DFT results

ωB97M-V//r2SCAN+rVV10 predicts that Mo(NMe2)4 adsorbed on amorphous SiO2 with 2.1 OSiMe3 and 2.1 OH per nm² (coverage 0.69 per nm², intact) (remark: not checked against measurements; one small patch, and a learned potential made the glass; the surface is metastable, as it has a lower form) has an Ead (negative values indicate attraction to the surface) of -0.81 eV.